At the MS2 level, a cadmium-for-aluminum substitution (Cd_Al) in Ta₃AlC₂ MAX phase (25% Cd) shows an average DOS within approximately ±0.4 eV of the Fermi level of 0.275 states/eV per atom.
According to DFT-PBEsol, SnGeSi4O12 (space group C2) has a calculated band gap of 3.8 eV.
According to DFT (r2SCAN), the (010) face of monoclinic Pb₂SnS₂Se (space group No. 8) (4.3 Å film) has a valence band maximum below the vacuum level of 4.8 eV.
According to DFT (r2SCAN), the (100) face of tetragonal Al₃In (space group No. 139) (10.5 Å film) (remark: doubtful: it includes the strain energy of another functional's geometry) has an E_surf of 0.8 J/m^2.
At the PET-MAD-S 1.6+D3(BJ) (machine-learned potential) level, a sheet of NbMoReS6 (space group Cm) (1 layer) shows an energy of cleavage of 0.5 J/m^2.
At the DFT-PBEsol level, the (001) face of reidite (zirconium silicate) (5.2 Å film) shows an average distance from each atom to its closest neighbor of 1.738 angstrom, a height difference between the highest and lowest nuclei in the film of 4.278 angstrom and a smallest interatomic separation of 1.669 angstrom.
According to MACE-MPA-0 (machine-learned potential), the neutral titanium vacancy (V_Ti) (3-fold site) in rhombohedral Ti₈C₅ (space group No. 166) (26-atom cell, Ti-rich) has a defect formation enthalpy ΔHf of 3.9 eV.
At the hybrid DFT (HSE06) level, the (110) face of tetragonal Pb₄CdTe₅ (space group No. 87) (21.2 Å film) shows a calculated smallest direct gap of 1.305 eV.
According to DFT (LDA), orthorhombic Ti₃MoCo₂ (space group No. 42) (remark: doubtful: it includes the strain energy of another functional's geometry) has a formation enthalpy of -0.2 eV/atom.
According to WC, rhombohedral Li₂TaNbO₆ (space group No. 146) has a formation enthalpy of -2.9 eV/atom.
At the optB88-vdW level, monoclinic CrMnAlSb (space group No. 4) shows an average DOS within approximately ±0.2 eV of the Fermi level of 0.793 states/eV per atom, a degree of spin polarisation around EF of 8.01 % and a maximum atom-resolved spin moment of 2.078 μB.
According to SevenNet-l3i5 (machine-learned potential), a lanthanum-for-yttrium substitution (La_Y) in cubic yttrium antimonide (space group No. 216) (1 in 16) has a substitutional energy of -0.3 eV.